Cl at the Σ17 (410)[001] symmetric tilt grain boundary in fcc Cu, substituting for Cu, 1.26 solute atoms per nm² by DFT-r2SCAN -> minimum Cl–Cu separation 2.25 Å, Q_Bader of solute Cl -0.61 e, expansion normal to the boundary relative to the clean boundary 0.11 Å
PH3 adsorbed on tetragonal MoSi2(110) with mixed Mo/Si termination by detailed balance with unit sticking on rev-vdW-DF2 (remark: this method missed its lab check on binding energies) -> log10 of the desorption rate constant in s⁻¹ at 200 °C -0.1, log10 of the desorption rate constant in s⁻¹ at 300 °C 2.6, log10 of the desorption rate constant in s⁻¹ at 400 °C 4.4
amorphous OsAl, melt-quenched by r2SCAN on PBEsol geometries (remark: a learned potential made the glass) -> N(EF) 0.53 states/(eV atom), energy above the Pm-3m crystal 0.332 eV/atom
gas-phase DI process e⁻ + Rh(CO)3(NO) → 2e⁻ + Rh(CO)3⁺ + NO by PBE0-D3(BJ)//ωB97X-D3(BJ) (remark: not checked against measurements) -> thermodynamic threshold (T = 0 K) 8.96 eV
polar dissociation of an isolated TiF3(NH3) molecule to TiF3⁻ and NH3⁺ by electron impact by ωB97M-V//ωB97X-D3(BJ) (remark: not checked against measurements) -> thermodynamic threshold (T = 0 K) 10.07 eV
CH3CH2I/W(110) adsorption system by detailed balance with unit sticking on r2SCAN+rVV10//rev-vdW-DF2 (remark: the same calculation in rev-vdW-DF2 missed its lab check on binding energies) -> log10 of the desorption rate constant in s⁻¹ at 200 °C 0.1, log10 of the desorption rate constant in s⁻¹ at 300 °C 2.8, log10 of the desorption rate constant in s⁻¹ at 400 °C 4.7
amorphous Al2O3 with 7.2 OH per nm², surface Al atom (bonded to 5 O, and to O of the adsorbate; 2.0 Å below the adsorbate-free surface's top heavy atom) beside intact adsorbed RuCpEt(CO)2, coverage 0.90 per nm² by HSE06 ΔSCF on r2SCAN+rVV10 geometries (remark: its lab check passed, but had no case like this; one small patch, and a learned potential made the glass; the surface is metastable, as it has a lower form; its calibration, in a metal, may not carry over) -> Al 2p3/2 XPS binding energy referred to the vacuum level of the surface before adsorption and calibrated to a single measured peak 80.03 eV
the aqueous equilibrium [Y(H2O)8]³⁺ + NH3 ⇌ [Y(NH3)(H2O)7]³⁺ + H2O by LC-ωPBE-D3(BJ)/SMD//B3LYP-D4 with no outer waters (remark: the same calculation in ωB97M-V/SMD missed its lab check; the method's mean absolute error on like measurements is 8.8 log units) -> log10 of the complex formation constant at 25 °C 2.2
hydroxylated monoclinic HfO2(-111), with 2.3 terminal OH and 2.3 bridging OH per nm², C atom (bonded to N and 3 C; one of 2 alike) of intact adsorbed SiH2(NHtBu)2, coverage 0.76 per nm² by r2SCAN ΔSCF on r2SCAN+rVV10 geometries (remark: not checked against measurements) -> core-level C 1s binding-energy shift (relative to C bonded to N and 3 C in gaseous SiH2(NHtBu)2) -0.70 eV, initial-state part of the C 1s shift (relative to C bonded to N and 3 C in gaseous SiH2(NHtBu)2) 0.41 eV, final-state (screening) part of the C 1s shift (relative to C bonded to N and 3 C in gaseous SiH2(NHtBu)2) -1.11 eV
NbSiAs (P4/nmm), crystal structure from r2SCAN by r2SCAN + Boltzmann transport with a constant mean free path (remark: not checked against measurements) -> orbital magnetoresistance with the field perpendicular to the current (three-axis average, field × mean free path = 100 T nm) 6.0 %, orbital magnetoresistance with the field perpendicular to the current (three-axis average, field × mean free path = 1000 T nm) 160 %, orbital LMR at B × MFP = 100 T nm (mean of three axes) 2.5 %, orbital LMR at B × MFP = 1000 T nm (mean of three axes) 28 %
amorphous In2O3, In atom (bonded to 5 O; to 6 O without the defect; 2.54 Å from the defect) at an O vacancy (charge +2; the missing O was bonded to 4 In; nearest metals In at 2.3 Å, In at 2.5 Å, In at 2.5 Å, In at 2.6 Å and In at 3.1 Å) by HSE06 on r2SCAN geometries (remark: such values missed their lab check, which had only other elements; a learned potential made the glass) -> ¹¹⁵In nuclear quadrupole coupling constant (C_Q) 221 MHz
gaseous GeMeCl2, name: dichloro(methyl)germanium by CCSD(T)//ωB97X-D3(BJ) (remark: not checked against measurements) -> vertical IE 8.77 eV, AIE 7.65 eV, EA (vertical) 2.07 eV, electron affinity (adiabatic) 2.91 eV, E(neutral) − E(anion) at the anion's equilibrium geometry 3.56 eV
boron-doped zinc blende Ga0.75Sc0.25N, 2.08 at.% on the cation sublattice, fully relaxed, single Ga35Sc12BN48 SQS by DFT-r2SCAN (remark: not checked against measurements) -> ΔE relative to wurtzite 48.4 meV per formula unit
reaction Ru(C2H5)Cp(CO)2* → Ru(cyclo[CCHCHCHCH])(C2H5)(CO)2* + H* on Ru(0001) precovered with 5.0 O per nm², slab cell with a surface area of 1.59 nm² by optB88-vdW//rev-vdW-DF2 (remark: the same calculation in rev-vdW-DF2 missed its lab check on clean surfaces' barriers) -> forward barrier Ea,fwd, referenced to the adsorbed reactant 0.62 eV, apparent activation energy relative to the gas-phase reactant -1.48 eV, change in apparent activation energy relative to the clean surface, both measured from the gas phase 0.86 eV
Al (Fm-3m), Cu-S pair (Cu on Al's site and S off-centre on a vacant Al site), 4.10 Å pair in a 108-site cell, parent sites 4.88 Å apart, 2 host atoms common to both first shells, S–Al coordination number 3 by RPBE on rescaled r2SCAN geometries (remark: the same calculation in r2SCAN missed its lab check on indium's pairs in Cu and Ag; takes r2SCAN's k-mesh correction, which is too large for this functional; may include binding to the vacancy beside S; may not be converged with the k-mesh) -> binding energy Eb (positive values indicate an attractive interaction) 0.052 eV
the second intermediate in the aqueous cleavage of the Si-N bond of Si(NH2)3-NHSiH3 (a cluster model of silicon nitride) by HF with acetic acid, 3 further explicit waters, etchant at 1 mol/L, its parts already together, associative path; at this point: adduct by ωB97M-V/SMD//B3LYP-D4 -> Wiberg bond order between the central Si and the leaving N 0.52, IAO atomic charge at the Si centre 1.78 e, IAO charge on the leaving N -0.97 e, Wiberg index of the Si–F bond just formed 0.50